Simulation summary

formula, system, theory, remark, result
otherwise chlorine-covered silicon (001)-(2×1) surface with SB steps in the rebonded configuration, "reaction Br* + H* → HBr(g) (recombinative desorption) at two neighbouring rebonded atoms at a step's foot (Si-Br and Si-H), 4.73 nm² simulation cell", RPBE//r2SCAN+rVV10, r2SCAN+rVV10 missed its lab check on barriers; the saddle may be that of another motion, activation energy 2.67 eV; reverse activation energy from the adsorbed products 0.05 eV; effective energy barrier including the desorption step (largest climb from any state to any later state) 2.73 eV
"alpha-cristobalite SiO2 (101) surface, single silanol coverage 4.9 /nm²", "reaction O-SiH2(NEt2)* → O-SiH3* + EtN=CHMe (β-hydride elimination; following O-H* + SiH2(NEt2)2 → O-SiH2(NEt2)* + HNEt2; the grafted Si is bonded to one O of the surface), 1.63 nm² simulation cell", ωB97M-V//r2SCAN+rVV10 with a CCSD(T) cluster correction, not checked against measurements; a lower path may exist, activation energy 3.01 eV; reverse activation energy from the adsorbed products 1.65 eV
β-Si3N4(0001) with 6.0 NH2 and 6.0 NH per nm², "etch step (*N)2(*NH)SiBr + HF(g) → (*N)2SiBrF···*NH2 (HF adding across the Si-N back bond (to *NH)), 1.50 nm² cell", HSE06-D3(BJ)//r2SCAN+rVV10 with a CCSD(T) cluster correction, r2SCAN+rVV10 missed its lab check on barriers; a higher saddle may lie on the way, reaction barrier measured from the adsorbed initial state 1.67 eV; energy of the transition state with respect to the infinitely separated reactants 1.07 eV
otherwise chlorine-covered silicon (001)-(2×1) surface, "reaction H* + H* → H2(g) (recombinative desorption) at the two atoms of one dimer (Si-H and Ge-H), 2.36 nm² simulation cell", HSE06-D3(BJ)//r2SCAN+rVV10, r2SCAN+rVV10 missed its lab check on barriers; a higher saddle may lie on the way; other bonds change too; the surface rearranged as it relaxed, activation energy 2.25 eV; reverse activation energy from the adsorbed products 0.53 eV